First-principles data

InGaAs2 (I-42d) | HSE06 | lattice constant a 5.905 Å | lattice constant c 11.73 Å | density 5.432 g/cm³ | mean distance to the nearest neighbour 2.512 Å | shortest distance between two atoms 2.470 Å
tetragonal Ga₂PSb (I4̄2d, tetragonal), arsenic substituting for phosphorus (As_{P}), substituted fraction x = 1/10 | r2SCAN | lattice constant a 5.805 Å | lattice constant c 11.52 Å | mean distance from the doped site to its 4 nearest neighbours 2.459 Å | change in volume per atom 0.608 %
orthorhombic FeCo₃Pt₂Ni₆ (Immm, orthorhombic) | EAM (force field) | transverse speed of sound in a polycrystal 2.330 km/s | elastic Debye temperature 347.0 K
Y3AuZn2 (P4/mmm), (110) surface, 7.5 Å film | r2SCAN | work function 3.57 eV
CdZn3Se2Te2 (R3m), (11-20) surface, 4.2 Å film | HISS (remark: doubtful: it includes the strain energy of another functional's geometry) | surface energy 0.25 J/m²
monoclinic Mg₄SnSeS₂Te₂ (Pm, monoclinic) | PBEsol | hole mass (harmonic mean over directions) 0.592 m_e | median energy of the optical transitions 3.848 eV | energy of mixing from Mg4SnS3Te2 and Mg4SnSe3Te2 in the R3m structure 1.551 meV/atom
Hf2CoN2 (I4/mmm), (001) surface, 17.4 Å film | r2SCAN | density of states within about 0.2 eV of the Fermi level 0.356 states/eV per atom
trigonal RbGeO₆I (112̄0) surface (P312, trigonal), 10.1 Å thick layer | HSE06 | calculated smallest direct gap 2.951 eV
Zr4O4Te3S (I4mm) | r2SCAN+D3(BJ) (remark: doubtful) | hole mass (harmonic mean over directions) 0.381 m_e
tetragonal Ca₂PdZn₄Si₃ (P4̄m2, tetragonal), aluminum substituting for zinc (Al_{Zn}) (site 1 of 3), substituted fraction x = 1/12 | r2SCAN+rVV10 | substitution energy -0.02 eV
TlInCl6 (C2) | BEEF-vdW | mean electron effective mass 0.89 electron masses
tetragonal CaGa₄ (I4/mmm, tetragonal), lanthanum substituting for calcium (La_{Ca}), substituted fraction x = 1/9 | r2SCAN | density of states within about 0.4 eV of the Fermi level 0.216 states/eV per atom